Calculations on indium-doped wurtzite Al0.83Sc0.17N (4.17% of cation sites) (stress-free, one quasi-random Al38Sc8In2N48 cell) with PBEsol (remark: the same calculation in r2SCAN+rVV10 missed its lab check) yield a piezoelectric coupling coefficient k_t^2 of 11.9 %.

With r2SCAN+rVV10, we obtain for hexagonal wurtzite AlN with a cation-site Si fraction of 2.08% and an anion-site C fraction of 2.08% (stress-free, one quasi-random Al47SiCN47 cell) (remark: this method missed its lab check) a piezoelectric coupling coefficient k_t^2 of 6.7 %.

With PBEsol, we obtain for wurtzite Al0.67Sc0.33N with Si on 4.17% of the cation sites and C on 4.17% of the anion sites (stress-free, one quasi-random Al30Sc16Si2C2N46 cell) (remark: the same calculation in r2SCAN+rVV10 missed its lab check) a piezoelectric coupling coefficient k_t^2 of 21.7 %.

With LDA, we obtain for wurtzite GaN with Mg on 8.33% of the cation sites and Sn on 8.33% of the cation sites (stress-free, one quasi-random Ga40Mg4Sn4N48 cell) (remark: not checked against measurements) a piezoelectric coupling coefficient k_t^2 of 2.8 %.

With HSE06, we obtain for Be-Hf co-doped wurtzite AlN with 16.7% Be and 16.7% Hf on the cation sites (stress-free, one quasi-random Al32Be8Hf8N48 cell) (remark: the same calculation in r2SCAN+rVV10 missed its lab check) a piezoelectric coupling coefficient k_t^2 of 15.8 %.

Calculations on wurtzite GaN with Zn on 4.17% of the cation sites and Ti on 4.17% of the cation sites (stress-free, one quasi-random Ga44Zn2Ti2N48 cell) with r2SCAN (remark: not checked against measurements) yield a piezoelectric coupling coefficient k_t^2 of 1.5 %.

Calculations on Zn-Sn co-doped wurtzite AlN with 12.5% Zn and 12.5% Sn on the cation sites (stress-free, one quasi-random Al36Zn6Sn6N48 cell) with r2SCAN (remark: the same calculation in r2SCAN+rVV10 missed its lab check) yield a piezoelectric coupling coefficient k_t^2 of 5.7 %.

Calculations on Li-Nb co-doped wurtzite GaN with 12.5% Li and 12.5% Nb on the cation sites (stress-free, one quasi-random Ga36Li6Nb6N48 cell) with r2SCAN (remark: not checked against measurements; the gap is narrow, which makes responses unsure; functionals disagree widely) yield a piezoelectric coupling coefficient k_t^2 of 0.4 %.